{"formula": "bare Ru(0001)", "case": "surface Ru atom (bonded to 9 Ru, and to N and Ti of the adsorbate; 0.2 Å above the adsorbate-free surface's top heavy atom) beside intact adsorbed Ti(NMe2)4, coverage 0.99 per nm²", "xc": "r²SCAN on r²SCAN+rVV10 geometries", "initial-state Bader charge of Ru (no core hole) [e]": -0.01, "Ru Bader charge (core-hole state, incl. hole charge) [e]": -0.27}